First-principles data

| Compound | Symmetry | System | Theory | Remark | Result |
|---|---|---|---|---|---|
| LiBeBO₃ | P-1 | - | evGW0 from r2SCAN | - | minimum direct band gap (evGW0) 10.43 eV |
| diindium pentatelluride(I) | - | Al at an interstitial site | the study of a defect in HSE06 (with r2SCAN+rVV10's lattice and size correction) | - | deepest defect energy level above the VBM or below the CBM, whichever is closer (DFT-HSE06) 0.72 eV |
| PdGa7Rh8F48 | P-1 | - | r2SCAN0 | - | V/N 11.6 A^3/atom |
| SrH(OH) | P21/m | (10-1) surface | r2SCAN | - | surface formation energy 0.27 J m⁻² |
| In24CrSi11S36 | P1 | - | r2SCAN+rVV10 | - | V/N 24.9 A^3/atom |
| Cs₂CaH₄ | I4/mmm | - | r2SCAN+rVV10 | - | volumetric mass density 3.23 g/cc; energy relative to the most stable decomposition products -3 meV atom⁻¹; energy of cohesion 2.35 eV atom⁻¹ |
| Ag₁₆InB₁₅Se₃₂ | I-4 | - | r2SCAN | - | mean linear thermal expansion coefficient at 300 K within the full quasi-harmonic approximation (r2SCAN) 7.3 ppm/°C; absolute ratio of negative- to positive-Grüneisen mode contributions to thermal expansion at 300 K, calculated with r²SCAN 19 % |
| Cu₃TaTe₂S₂ | Cmm2 | (001) surface plane | r2SCAN | - | surface formation energy 0.46 J m⁻² |
| Nb₂Mo₂C₃ | C2/m | dilute Sc impurity | r2SCAN | - | solution energy of Sc -2.03 eV; E_sol(Sc) at the solubility limit -0.36 eV; misfit volume of Sc 0.4 Å³ |
| SrMgAs2O7 | P21/c | (10-4) surface | r2SCAN | - | IP 7.37 eV |
| BaBS3 | P21/c | - | r2SCAN+rVV10 | - | magnetic moment per atom 0.00 μB per atom |
| MoMn₈Ni₉Al₁₈ | C2/m | - | r2SCAN | - | magnetic moment per atom 0.67 μB per atom |
| Zr₂Rh₃Pd₃ | Pmmm | compare: mixture | RPBE | - | GGA-RPBE atomic volume 16.23 A^3/atom; formation energy computed using the RPBE functional -0.710 eV atom⁻¹; largest atomic magnetic moment calculated with the RPBE functional 0.00 μ_B |
| Ti₃Ga₂N | P4₁32 | - | r2SCAN | - | magnetic moment per atom 0.00 μB per atom |
| ZrTe3 | P21/m | - | r2SCAN+rVV10 | - | sliding energy barrier 2.39 meV/Å²; sliding energy barrier (higher value if there are two interlayer gaps) 2.39 meV/Å² |
| Zr27AsTe26 | P-6m2 | (10-10) surface | r2SCAN | - | surface formation energy 0.85 J m⁻² |
| Sr₂Zr₇O₁₆ | R-3 | - | r2SCAN0 | - | high-frequency relative permittivity 4.01; wavenumber of the lowest optical phonon at the Γ point 111 1/cm; highest Γ-point phonon frequency including LO–TO splitting 802 1/cm |
| indium germanate | Fd-3m | (211) surface plane | band alignment in G0W0 (on r2SCAN's bands) | a learned potential puts a cut that couldn't be used 0.15 J/m² lower | IP (G0W0) 8.88 eV; EA (G0W0, most stable surface) 5.38 eV |
| As₂SeS₂ | R-3m | - | r2SCAN+D4 | - | volumetric mass density 4.55 g/cc; energy relative to the most stable decomposition products 127 meV atom⁻¹ |
| aluminum monosulfide | R3m | (11-20) surface plane | r2SCAN | - | surface formation energy 0.87 J m⁻² |
| CsSn₄S₈ | R-3m | - | r2SCAN+rVV10 | - | V/N 31.5 A^3/atom |
| NbSi | Pnma | - | r2SCAN+rVV10 | - | magnetic moment per atom 0.00 μB per atom |
| MgSnP₂ | I-42d | - | the study of doping limits (r2SCAN+rVV10, against HSE06's band edges) | - | upper limit of the Fermi level under n-type doping, measured down from the CBM 0.24 eV; E_F − E_V at the p-type doping limit 0.65 eV |
| YTa₃O₉ | P2₁/m | - | r2SCAN | - | bulk modulus 149 GPa |
| potassium digermanate | Cc | - | HSE06 | - | magnetic moment per atom 0.00 μB per atom |
| Rb₂MgI₄ | I4/mmm | - | r2SCAN+rVV10 | - | modulus of rigidity 6 GPa; modulus of elasticity 16 GPa |
| CeRhZn₂ | Cmcm | (130) surface plane | r2SCAN | - | work function Φ 3.33 eV |
| Zn₂SnSiN₄ | Pc | - | r2SCAN+U, scaled to measurement | - | Mn²⁺ luminescence energy from r2SCAN+U 2.22 eV |
| La₁₆OsSi₁₁ | P-4 | no spin | r2SCAN | - | volumetric mass density 5.60 g/cc; energy of cohesion 5.06 eV atom⁻¹; electronic density of states at the Fermi level N(E_F) 0.186 per eV per atom |
| Nb₂BN | Cmcm | - | r2SCAN | - | bulk modulus 299 GPa |
| GdMnAl₄ | Pmma | (101) surface plane | r2SCAN | - | surface formation energy 1.47 J m⁻² |
| ScBe3As3 | R-3 | - | r2SCAN+rVV10 | - | calculated minimum direct energy gap 0.77 eV |